compound, space group, theory, result
hexagonal Ag1 Lu1 Si1, P-62m, r²SCAN, "plasma frequency 1.56 eV; v_F,rms 3.73 ×10⁵ m/s; product of resistivity and mean free path 80.1 ×10⁻¹⁶ Ω m²; min. plasma freq. 1.25 eV; maximum Drude plasma frequency 2.03 eV; ρλ along the most favorable axis 54.3 ×10⁻¹⁶ Ω m²"
tetragonal Cl6 Pb1 Sr2, P42/mnm, r²SCAN+rVV10, V/N 33.0 A^3/atom
tetragonal Al1 Ba1 Si2 Zn1, I-4m2, r²SCAN, product of resistivity and electron mean free path along the least favourable axis 24.5 ×10⁻¹⁶ Ω m²
tetragonal Cd2 F6 Ni1, P42/mnm, HSE06, computed E_gap 4.55 eV
monoclinic Cr1 Nb1 Te4, P2/m, r²SCAN+rVV10, occupation n_3d per Cr atom 5.0; Cr 3d-band center vs. E_F (occupied states) -2.30 eV; occupation n_4d per Nb atom 4.2; Nb 4d-band center vs. E_F (occupied states) -2.89 eV; occupation n_5s per Te atom 1.8; Te 5s-band center vs. E_F (occupied states) -11.33 eV
Cs2PdRh2S4, Fmmm, r²SCAN+rVV10 shifted to the HSE06 gap, RI at 589 nm (along a) 2.91; real part of the refractive index for E ∥ b at 589 nm 2.95; index of refraction for c-polarized light (589 nm) 2.59
Sr3Cu4Au2, C2/m, r²SCAN, V/N 23.2 A^3/atom
MgAg3Sn, Cmcm, r²SCAN, modulus of elasticity in shear 20.2 GPa; elastic modulus (E) 55.8 GPa; transverse contraction ratio 0.38; density 8.19 g/cm³; bulk modulus of elasticity 78.0 GPa; elastic anisotropy index Aᵁ 2.5